Simulation summary

Formula, Symmetry, Case, Method, Remark, Result
rearranged bare m-HfO2 (001), -, "one impact of a neutral 25 eV Ar atom, along the normal, straight-in line passing 1.65 Å from O (z = −0.1 Å) and 1.17 Å from O (z = −1.7 Å), z from the top, slab at 0 K, depth convention positive below the host's highest atom", r2SCAN molecular dynamics, "one trajectory, not a mean", depth of the projectile (at 34.6 fs) 0.49 Å; depth of the projectile (at 40.8 fs) 0.89 Å; depth of the projectile (at 85.1 fs) 1.42 Å; depth of the projectile (at 143.1 fs) 0.05 Å; depth of the projectile (at 185.1 fs) -1.24 Å; depth of the projectile (at 242.1 fs) -3.14 Å
Zr at the coincidence interface of Mo(110) with bcc Ta(110), -, "one solute atom per 0.63 nm², matched at 9:8 surface cells, rotated by 19.5°, Ta strained by 1.1% and 1.1%", r²SCAN, "this method missed its lab check; an idealized interface, with no sites tried inside the Ta; an atom of the conductor has entered the other material", Rice-Wang change in the work of separation per solute atom (negative if embrittling) (solute on the Mo fracture surface) -1.14 eV; change in the work of separation per area (solute on the Mo fracture surface) -0.29 J/m²
V_O in low-density a-InGaZnO4 (4.75 g/cm³), -, "sample #8, 168 atoms", HSE06 + transition-state theory with r2SCAN prefactors, a learned potential made the glass; not checked against measurements; corrected for the glass's own relaxation; a lower path may be missing, "log10 of the defect's diffusivity in cm²/s (charge +2, at 100 °C) -20.9; log10 of the defect's diffusivity in cm²/s (charge +2, at 200 °C) -17.0; log10 of the defect's diffusivity in cm²/s (charge +2, at 300 °C) -14.5; log10 of the defect's diffusivity in cm²/s (charge +2, at 400 °C) -12.7"
the aqueous cleavage of the Sn-N bond of SnF3-NHSn(OH)3 (a cluster model of the oxidised surface of a nitride of Sn) by HF, -, "3 further explicit waters, etchant at 1 mol/L, a path on which the metal first binds the new group", LC-ωPBE-D3(BJ)/SMD//B3LYP-D4, "this method missed its lab check; includes the metal's uptake of water; the metal may hold too few waters; forms with a further bridge, which can be much lower, were left out", "Gibbs energy of the reactant complex relative to the separated reactants (25 °C) -153.1 kJ/mol; Gibbs energy of the first transition state relative to the separated reactants (Sn-F forms and 2 H transfers, 25 °C) -86.6 kJ/mol; Gibbs energy of the intermediate relative to the separated reactants (with the bond whole and a new group other than water on the metal, 25 °C) -190.6 kJ/mol; Gibbs energy of the product complex relative to the separated reactants (25 °C) -200.0 kJ/mol"
Hf-site Fe in free-standing 1T-HfSe2 single layer, -, -, HSE06, such values missed their lab check, transition level above valence band (-1/-2) 1.13 eV; transition level below conduction band (-1/-2) 0.24 eV; transition level relative to the vacuum level (-1/-2) -5.01 eV
an O vacancy with added H near the interface of HfO2 on Si(001), -, "2.7 Å into the amorphous HfO2 from interface 1, the upper (001) face of Si against HfO2", HSE06, one site in one model; a nearby site is lower; a lower state of another sort isn't counted; a lower structure may be missing; the passivant doesn't stay bonded at the defect; includes a wider rearrangement of the stack; its depth differs with its charge; not checked against measurements, binding energy (positive if bound) relative to a free H atom (Fermi level at the VBM of Si) 2.87 eV
Ge, -, "Y_Ge center, at the measured lattice, charge 0, spin 1/2, about C3v symmetry, nucleus: Ge with 4 Ge at 2.46 to 2.52 Å, 2.52 Å from the atom with the most spin, mean of 3 alike", PBEsol on HSE06 geometries, this charge is never the stable one; probably depends on the cell's size; sensitive to the k-mesh; the isotropic part lacks core polarization, isotropic ⁷³Ge hyperfine coupling a -9.55 MHz; axial ⁷³Ge hyperfine coupling b (A∥ = a + 2b) -1.20 MHz
monoclinic ZrO2, P21/c, "C_O–C_O pair, charge -1, spin 1/2, on the O site with 4 Zr at a mean 2.21 Å and the O site with 3 Zr at a mean 2.09 Å, about C1 symmetry, nucleus: C with 1 C at 1.44 Å and 3 Zr at 2.17 to 2.26 Å, part of the defect and with the most spin", HSE06, this charge is never the stable one, principal ¹³C hyperfine value (smallest in size) -8.76 MHz; principal ¹³C hyperfine value (middle in size) -9.76 MHz; principal ¹³C hyperfine value (largest in size) 76.6 MHz; core-polarization part of the isotropic ¹³C hyperfine coupling -32.6 MHz